Formula; Space group; Case; Method; Remark; Result
the reaction Al(CH3)2(Cp)* → Al(CH3)(Cp)* + CH3* on Al-terminated γ-TiAl(110); -; -; rev-vdW-DF2; "this method missed its lab check; the saddle has no imaginary mode on a rigid slab"; "Ea from the adsorbed reactant 0.00 eV; TS energy vs. gas-phase reactant -1.13 eV"
Ru(CO)4* → Ru(CO)3* + CO* on Ru(0001) precovered with 3.9 H atoms/nm²; -; slab cell with a surface area of 1.02 nm²; RPBE//rev-vdW-DF2; "the search may have missed a lower arrangement of the layer; an earlier saddle may be higher; the top lies below the separated reactants or products"; TS energy vs. gas-phase reactant -2.08 eV
CuAu-I ordered InGaAs2; -; vacant Ga site, spin state with total moment 1 μB for defect charge -2 and 0 μB for defect charge -3; HSE; such values missed their lab check; "reorganization energy in charge state -2, from the optimized geometry of charge state -3 0.12 eV; Huang–Rhys factor on the q = -2 potential energy surface, starting from the q = -3 structure 13; effective mode energy in charge state -2, one-dimensional -2/-3 configuration coordinate 8 meV; reorganization energy in charge state -3, from the optimized geometry of charge state -2 0.26 eV; Huang–Rhys factor on the q = -3 potential energy surface, starting from the q = -2 structure 22; effective mode energy in charge state -3, one-dimensional -2/-3 configuration coordinate 11 meV"
surface reaction cyclo[C(CH2CH3)CH2CH2CH2CH2]* → cyclo[C(CH2CH3)CH2CH2CH2CH]* + H* over the Al-terminated (100) plane of RuAl; -; -; optB88-vdW//rev-vdW-DF2; the same calculation in rev-vdW-DF2 missed its lab check; Ea from the adsorbed reactant 1.08 eV
Ba-doped monoclinic Hf0.25Zr0.75O2 (P21/c) with Ba on 6.25% of cation sites and charge-compensating vacancies on 3.12% of O sites; -; no applied stress, one SQS realization with cell contents Zr23Hf7Ba2O62; r²SCAN; not checked against measurements; "shortest axis of the pseudocubic unit cell 5.128 Å; intermediate axis length of the pseudocubic unit cell 5.284 Å; maximum pseudocubic lattice parameter 5.324 Å"
low-density amorphous InGaZnO4 (4.75 g/cm³); -; "O atom (bonded to 1 In and 3 Zn; 2.75 Å from the defect) at an O vacancy holding two H (charge 0; as two H on metals; the missing O was bonded to 1 Ga and 2 Zn; nearest metals Ga at 1.8 Å, Zn at 2.0 Å, Zn at 2.8 Å, In at 2.9 Å and Ga at 3.7 Å)"; HSE06 on r2SCAN geometries; "such values missed their lab check; a learned potential made the glass"; ¹⁷O C_Q -2.19 MHz
amorphous In-Ga-Zn oxide (In:Ga:Zn = 1:2:1); -; O atom (bonded to 3 Ga at 1.85 to 1.95 Å), defect-free, quenched sample 4; HSE06 on r2SCAN geometries; "such values missed their lab check; a learned potential made the glass"; ¹⁷O C_Q 6.28 MHz
Si2ON2; Cmc21; interstitial F; r²SCAN; -; "Bader charge on F for defect charge state q = +1 -0.35 e; Bader charge on F for defect charge state q = 0 -0.57 e; Bader charge on F for defect charge state q = -1 -0.89 e"
wurtzite GaN co-doped with Zn (16.7% of cation sites) and Hf (16.7% of cation sites); -; (0001) film, biaxial strain ε = -2%, one quasi-random cation arrangement in a Ga32Zn8Hf8N48 cell; r2SCAN+rVV10; -; "Q_Bader(Ga), mean 1.66 e; Q_Bader(Zn), mean 1.11 e; Q_Bader(Hf), mean 2.32 e; Q_Bader(N), mean -1.68 e"
Nb(O)H2 → NbH2 + O (gas phase); -; -; CCSD(T)//ωB97X-D3(BJ); "not checked against measurements; some of this molecule's thresholds have a large triples correction"; bond strength (BDE, 0 K) 7.95 eV
Mo (110), bare; -; "reaction MoO2Cl2 → MoO2Cl* + Cl* at a full inhibitor layer of isopropanol (bound by iPrOH → C3H7O* + ½ H2; 3.9 per nm²), less one molecule per cell,, in-plane cell area 1.54 nm²"; rev-vdW-DF2//r2SCAN+rVV10; not checked against measurements; reaction energy from the separated reactants to the adsorbed products -4.60 eV
Au_2 on clean GaN(10-10); -; adsorption only, no surface reaction; HSE06+D3(BJ)//r2SCAN+rVV10; the same calculation in r2SCAN+rVV10 missed its lab check; energy of the heaped or upright form less the flat-lying form 0.72 eV
Ti(cyclo[CCHCHCHCHCH]) adsorbed on Si-terminated C49-TiSi2(021) (axes a < c < b); -; -; rev-vdW-DF2; -; "sum of net atomic Bader charges over the adsorbate 0.14 e; ΔWF on adsorption, 1.36 nm² per adsorbate -0.66 eV; highest harmonic wavenumber of the adsorbate 3112 cm^-1"
F⁻ + CCl2I⁺ ion-pair channel of gas-phase CFCl2I under electron impact; -; -; B2GP-PLYP-D3(BJ)//ωB97X-D3(BJ); not checked against measurements; 0 K thermochemical limit for the reaction 8.69 eV
BuSH adsorbed on dried amorphous SiO2, with strained, exposed Si and 1.4 free OH per nm²; -; coverage 0.69 per nm², intact; r2SCAN+rVV10; "one small patch, and a learned potential made the glass; the surface is metastable, as it has a lower form"; "adsorbate charge state from Bader charge analysis (net charge, electron gain negative) 0.10 e; adsorbate-induced shift of the vacuum level -0.73 eV"
layered hexagonal AlN doped with 8.33 cat% Gd, held flat; -; εxx = εyy = -3% referred to the wurtzite phase's (0001) plane, one SQS realization, Al44Gd4N48; HSE06 on r2SCAN+rVV10 geometries; "not checked against measurements; 4f levels left out"; "valence band offset (this phase's VBM minus the wurtzite film's, aligned on the anions) 0.68 eV; conduction band minimum relative to that of the wurtzite film, aligned at the anions -0.95 eV"
In; I4/mmm; body-centred tetragonal structure, in tension along [100], other stresses relaxed; r²SCAN; "in r2SCAN the structure is unstable, or nearly so, even before it's strained; past the peak, where the crystal may have given way"; interatomic distance for the most elongated In–In neighbor pair under 2.8% tensile strain 3.318 Å
amorphous In-Ga-Zn oxide (In:Ga:Zn = 4:2:3); -; "Ga atom (bonded to 5 O; 2.77 Å from the defect) at interstitial H (charge +1; as a hydroxyl; nearest metals Zn at 2.5 Å, Zn at 2.5 Å, In at 2.5 Å, Ga at 2.8 Å and Ga at 2.8 Å)"; r²SCAN; "such values missed their lab check; a learned potential made the glass"; "C_Q (e²qQ/h) of ⁷¹Ga -13.7 MHz; η (EFG) 0.27"
m-zirconium oxide; -; Cu at the Zr position, energetically preferred configuration in each charge state; r²SCAN; "the supercell may bias an open shell's anisotropy; not checked against measurements"; "strain derivative of the defect formation energy, dE_f/dε, for biaxial tension in the (001) plane, q = -2, EF at the VBM -99 meV/%; formation energy strain slope, uniaxial tension ∥ [100], q = -2, EF − E_VBM = 0 -58 meV/%"
hydrogenated amorphous silicon carbide (SiC:H) with 42% H (modelled as Si40C44H60); -; reaction Si-Si + HF → Si-F + H-Si of one molecule with one Si-Si bond, at one 2.49 Å bond picked for a low product, with the attacked Si bonded to 1 H, 2 C and 1 Si, and the leaving Si to 3 C and 1 Si at angles of 98°, 107° and 135° to the bond; r2SCAN+rVV10; "this method missed its lab check on reaction energies; the glass is a bond-switching model"; "ΔrG at 25 °C and gas partial pressures of 1 bar each -1.69 eV; ΔrG at 400 °C and gas partial pressures of 1 bar each -1.09 eV; ΔrG at 900 °C and gas partial pressures of 1 bar each -0.31 eV"
a Si dangling bond (backed by three Si) with added F near the interface of SiO2 on Si(001) (model 3); -; 0.9 Å into the Si from interface 2; HSE; "one site in one model; the site was built around H, so may be tight; a lower structure may be missing; not checked against measurements"; "binding energy of F relative to a free F atom (positive if bound), charge state 0 before and after binding 5.49 eV; energy gained on binding a free fluorine atom when the Fermi level lies at the valence band maximum of silicon 5.49 eV; energy gained on binding a free fluorine atom when the Fermi level lies at silicon mid-gap 5.49 eV; F binding energy with respect to the isolated atom, Fermi energy at the conduction-band edge of Si (positive if binding is favourable) 5.30 eV"
intermediate in the aqueous cleavage of the Ge-O bond of Ge(GeH3)3-OH (a cluster model of germanium) by H2O2 (keeping its O-O bond); -; "3 further explicit waters, etchant at 1 mol/L, associative path; at this point: adduct"; B3LYP-D4/C-PCM; -; length of the Ge–O bond to the leaving group 2.028 Å
an isolated pair of neutral Br and Sn atoms; -; lowest electronic state found, classical scattering by the repulsive part of the potential, by centre-of-mass energy; scalar-relativistic MP2; not checked against measurements; "momentum transfer cross-section σmt at a collision energy of 100 eV 4.97 Å²; momentum transfer cross-section σmt at a collision energy of 300 eV 3.13 Å²; momentum transfer cross-section σmt at a collision energy of 1000 eV 1.76 Å²; momentum transfer cross-section σmt at a collision energy of 3000 eV 0.913 Å²"
[Ni(NO3)(OH)(H2O)4] in water; -; "octahedral, triplet, ligand bound by 1 O; ligand, in any protonation state: nitrate"; ωB97M-V/SMD//B3LYP-D4 with 12 explicit outer waters; -; combined IAO charge of all outer-sphere H2O molecules 0.01 e
gas-phase ion-pair formation e⁻ + Al(NMe2)2 → Al(NMe2)⁺ + NMe2⁻ + e⁻; -; -; PBE0-D3(BJ)//ωB97X-D3(BJ); not checked against measurements; 0 K thermochemical limit for the reaction 9.27 eV
F⁻ + CF3CHF⁺ ion-pair channel of gas-phase C2HF5 under electron impact; -; parent molecule: pentafluoroethane; PBE0-D3(BJ)//ωB97X-D3(BJ); not checked against measurements; 0 K thermochemical limit for the reaction 11.36 eV
single gas-phase pair of neutral Tc and Sb atoms; -; sign convention: + for a positive Sb end, state: lowest found; scalar-relativistic r2SCAN; -; μ(R = 2.4 Å) -2.86 D
atomic P adsorbed on Ir(111); -; -; optB88-vdW//rev-vdW-DF2; the same calculation in rev-vdW-DF2 missed its lab check; formation energy (reference species: PH3(g), H2(g)) -2.27 eV
clean HfN(100) surface; -; recoil ejection of N from the surface, topmost N, bonded to 5 Hf atoms of the slab, initial velocity along the outward normal, 0.82 nm² supercell, T = 0 K; r2SCAN molecular dynamics; not checked against measurements; "outward kinetic energy of escaped nitrogen (estimated, 9.171 eV recoil) 0.22 eV; outward kinetic energy of escaped nitrogen (estimated, 12.2 eV recoil) 3.44 eV"
bare Cu(111); -; "Cl atom (in Cl5Si2; bonded to Si; Cl-Si 2.07 Å) of reacted Si2Cl6 (split into Cl5Si2 (on Cu) and Cl (on Cu)), coverage 1.14 per nm²"; r2SCAN+rVV10; other products may be lower; vertical offset Δz from the highest non-H atom of the pre-adsorption surface 2.8 Å
step AlBr(ad) + H(ad) → HBr(ad) + Al(ad) on the W (110) facet; -; -; rev-vdW-DF2; this method puts whole depositions too far uphill; reaction energy for separately adsorbed reactants and products 2.15 eV
amorphous HfO2 with 6.7 OH/nm²; -; "bis(ethylcyclopentadienyl)ruthenium adsorbed on a full inhibitor layer of bis(dimethylamino)dimethylsilane (bound by SiMe2(NMe2)2 + H* → SiC4H12N* + C2H7N; 1.7 per nm²), in-plane cell area 1.19 nm²"; transition-state theory on optB88-vdW//r2SCAN+rVV10; "not checked against measurements; one patch of a glass that a learned potential made; with estimated vibrations"; "Arrhenius activation energy of molecular desorption at 250 °C 0.90 eV; common logarithm of k_des in s⁻¹ for the molecularly adsorbed species leaving intact at 150 °C 7.5; common logarithm of k_des in s⁻¹ for the molecularly adsorbed species leaving intact at 250 °C 9.6; common logarithm of k_des in s⁻¹ for the molecularly adsorbed species leaving intact at 350 °C 11.0"